Computed values

Within PET-OMat-S (machine-learned potential), V2WFe4Ga in Pmmm is found to have a Hill-averaged shear modulus GH of 62.37 GPa, a Young's modulus (Voigt–Reuss–Hill average) of 169.1 GPa, a largest normal-mode wavenumber at the simulation cell's Brillouin-zone center of 277.5 cm⁻¹, a Poisson's ratio (Voigt–Reuss–Hill average) of 0.355, a vL (polycrystal) of 5.349 km s⁻¹ and an aggregate shear-wave velocity VS of 2.533 km s⁻¹.
Within GGA-PBEsol, the (11-20) facet of FeCoPt in #187 (10.2 Å slab) is found to have a net magnetization of 1.67 μB per atom.
Within MS-PBEl, a neutral Sb-on-P antisite in In3PSb2 in P-3m1 (24-atom cell) is found to have an average DOS within approximately ±0.4 eV of the Fermi level of 0.481 states/eV per atom.
Within HSE, LiGaSTe in #9 is found to have a mean atomic volume of 24.6 Å³/atom.
Within GGA-PBEsol, the (110) facet of Ba4CaZn in #123 (8.7 Å slab) is found to have an average DOS within approximately ±0.2 eV of the Fermi level of 1.502 states/eV per atom.
Within HSE, Ti substituting for Mo (site 3 of 4) in Nb3Mo13 in Pm-3m (1 in 26) (remark: doubtful) is found to have a substitutional energy of -0.40 eV.
YLu3Sc4In2N10 in C2 was studied in MACE-MPA-0 (machine-learned potential), where its aggregate shear-wave velocity VS equals 4.164 km s⁻¹ and its elastic Debye temperature θD equals 588.9 K.
The point defect Ba_La (15-fold site) in La2Zn5Sn in #11 (sublattice concentration 1/8) was studied in GGA-PBEsol, where its average DOS within approximately ±0.4 eV of the Fermi level equals 0.502 states/eV per atom.
The (100) facet of BeZnS2 in #33 (12.4 Å slab) was studied in HSE, where its CBM depth below vacuum equals 2.55 eV.
Within r²SCAN, the point defect Mg_Ag in W4Ag in #87 (sublattice concentration 1/5) is found to have a substitutional energy of -1.02 eV.
The (100) facet of YMnVSi2 in #119 (7.6 Å slab) was studied in r²SCAN (remark: doubtful), where its average DOS within approximately ±0.2 eV of the Fermi level equals 0.575 states/eV per atom, its electron spin polarization in an energy window around EF equals 1.23 % and its largest atomic spin magnetic moment equals 3.673 Bohr magnetons.
ordered GaSe0.625S0.375 in #156 was studied in HISS, where its computed largest spacing between adjacent energy levels near the Fermi level equals 2.284 eV and its computed electronic gap between occupied and empty levels equals 2.284 eV.
Se substituting for P in B5N3PAs in Imm2 (1 in 5) was studied in r²SCAN+SOC (remark: doubtful), where its computed largest spacing between adjacent energy levels near the Fermi level equals 0.634 eV.
Within DFT-LDA, TaNbSnTe6 in #8 is found to have a ΔEf of -0.29 eV atom⁻¹.
Within r²SCAN, Hf2CuGe2 in #12 is found to have a minimum distance between any two atoms of 2.359 angstrom.
Within GGA-PBEsol, Ti4MoBi in C2/m is found to have a bulk modulus of 131 GPa.